DFT results

TiSi2 (P6222), C40 structure, in shear on (0001) along [01-10], other stresses relaxed by GGA-PBEsol (remark: the same calculation in r2SCAN missed its lab check) -> theoretical shear strength at the first true-stress peak 14.7 GPa
tetragonal titanium dioxide (I41/amd), anatase structure, in shear on (011) along [100], other stresses relaxed by RPBE (remark: the same calculation in r2SCAN missed its lab check; the crystal gives way abruptly) -> theoretical shear strength at the first true-stress peak 9.33 GPa
NbN (Fm-3m), under a constant hydrostatic pressure of 4 GPa, in shear on (110) along [1-10], other stresses relaxed, stress and strain counted from the hydrostatic state by RPBE (remark: not checked against measurements; in r2SCAN the structure is unstable, or nearly so, even before it's strained; earlier instabilities weren't tested) -> theoretical shear strength at the first true-stress peak 24.2 GPa, shear strain (engineering) at peak stress 17.5 %
cubic indium arsenide (F-43m), in shear on (111) along [1-10], other stresses relaxed by GGA-PBEsol (remark: the same calculation in r2SCAN missed its lab check) -> theoretical shear strength at the first true-stress peak 3.67 GPa
rhombohedral antimony telluride (R-3m), tetradymite structure, in shear on (0001) along [2-1-10], other stresses relaxed by optB88-vdW (remark: the same calculation in r2SCAN+rVV10 missed its lab check) -> theoretical shear strength at the first true-stress peak 0.63 GPa
cubic cadmium sulfide (F-43m), in shear on (111) along [1-10], other stresses relaxed by RPBE (remark: the same calculation in r2SCAN missed its lab check) -> theoretical shear strength at the first true-stress peak 2.87 GPa
tetragonal tantalum trialuminide (I4/mmm), D022 structure, in shear on (110) along [1-10], other stresses relaxed by GGA-PBEsol (remark: the same calculation in r2SCAN missed its lab check; in r2SCAN an instability sets in before the peak) -> theoretical shear strength at the first true-stress peak 10.3 GPa
hexagonal boron nitride (P63/mmc), layered hexagonal structure, in shear on (0001) along [2-1-10], other stresses relaxed by optB88-vdW (remark: the same calculation in r2SCAN+rVV10 missed its lab check) -> theoretical shear strength at the first true-stress peak 0.36 GPa
hexagonal IrAl3 (P63/mmc), Na3As-type structure, in shear on (11-20) along [1-100], other stresses relaxed by GGA-PBEsol (remark: the same calculation in r2SCAN missed its lab check) -> theoretical shear strength at the first true-stress peak 6.36 GPa
tetragonal magnesium fluoride (P42/mnm), rutile-type structure, in shear on (110) along [001], other stresses relaxed by HSE06 on r²SCAN geometries (remark: the same calculation in r2SCAN missed its lab check) -> estimated ideal shear strength (ISS) at the peak strain from r2SCAN 10.6 GPa
rhombohedral germanium telluride (R3m), polar rhombohedral structure, in shear on (11-20) along [-1101], other stresses relaxed by r²SCAN (remark: this method missed its lab check; the structure may change to another form before the highest stress) -> theoretical shear strength at the first true-stress peak 2.72 GPa, theoretical strength as a fraction of the shear modulus (τth/μ) 0.072
aluminum nitride (P63mc), ordered alloy with Sb substituting for 1 of 8 N atoms, wurtzite structure, neutral Al8N7Sb cell of symmetry P3m1, in shear on (10-10) along [-12-10], other stresses relaxed by GGA-PBEsol (remark: not checked against measurements; earlier instabilities weren't tested) -> theoretical shear strength at the first true-stress peak 9.17 GPa, shear strain (engineering) at peak stress 21.9 %, solute-induced relative change in the ideal shear strength (ISS) of the host -45.4 %
cubic iron (Im-3m), in shear on (110) along [001], other stresses relaxed by GGA-PBEsol (remark: this method missed its lab check; functionals differ widely for this metal; in PBEsol an instability sets in before the peak) -> theoretical shear strength at the first true-stress peak 20.0 GPa, theoretical strength as a fraction of the shear modulus (τth/μ) 0.149
CoSi2 (Fm-3m), fluorite-type structure, in shear on (110) along [001], other stresses relaxed by RPBE (remark: the same calculation in r2SCAN missed its lab check; in r2SCAN an instability sets in before the peak) -> theoretical shear strength at the first true-stress peak 18.5 GPa
Pd2Al3 (P-3m1), D513 structure, in shear on (0001) along [-12-10], other stresses relaxed by r²SCAN (remark: this method missed its lab check; the indices depend on the axes' setting, which may be turned 180° about c from the usual one) -> theoretical shear strength at the first true-stress peak 10.3 GPa, theoretical strength as a fraction of the shear modulus (τth/μ) 0.140
monoclinic Ni3Sn4 (C2/m), Ni3Sn4-type structure, axes b < c < a, β = 105°, in shear on (100) along [010], other stresses relaxed by r²SCAN (remark: this method missed its lab check) -> theoretical shear strength at the first true-stress peak 9.50 GPa, theoretical strength as a fraction of the shear modulus (τth/μ) 0.175
cubic niobium (Im-3m), in shear on (110) along [001], other stresses relaxed by GGA-PBEsol (remark: the same calculation in r2SCAN missed its lab check; in r2SCAN an instability sets in before the peak) -> theoretical shear strength at the first true-stress peak 17.1 GPa
hexagonal beryllium oxide (P63mc), wurtzite structure, in shear on (10-10) along [-12-10], other stresses relaxed by HSE06 on r²SCAN geometries (remark: the same calculation in r2SCAN missed its lab check) -> estimated ideal shear strength (ISS) at the peak strain from r2SCAN 29.2 GPa
HfC (Fm-3m), in shear on (111) along [11-2], other stresses relaxed by RPBE (remark: the same calculation in r2SCAN missed its lab check; in r2SCAN an instability sets in before the peak) -> theoretical shear strength at the first true-stress peak 49.5 GPa
cubic nickel monoaluminide (Pm-3m), in shear on (110) along [1-10], other stresses relaxed by r²SCAN (remark: this method missed its lab check; in r2SCAN an instability sets in before the peak) -> theoretical shear strength at the first true-stress peak 21.9 GPa, theoretical strength as a fraction of the shear modulus (τth/μ) 0.518
cubic scandium nitride (Fm-3m), in shear on (001) along [110], other stresses relaxed by GGA-PBEsol (remark: the same calculation in r2SCAN missed its lab check; in r2SCAN an instability sets in before the peak) -> theoretical shear strength at the first true-stress peak 28.9 GPa
Cu (Fm-3m), in shear on (111) along [1-10], other stresses relaxed by GGA-PBEsol (remark: the same calculation in r2SCAN missed its lab check) -> theoretical shear strength at the first true-stress peak 2.98 GPa
tetragonal zirconium trialuminide (I4/mmm), D023 structure, in shear on (001) along [010], other stresses relaxed by RPBE (remark: the same calculation in r2SCAN missed its lab check) -> theoretical shear strength at the first true-stress peak 12.4 GPa
hexagonal vanadium disilicide (P6222), C40 structure, in shear on (0001) along [-12-10], other stresses relaxed by RPBE (remark: the same calculation in r2SCAN missed its lab check) -> theoretical shear strength at the first true-stress peak 21.2 GPa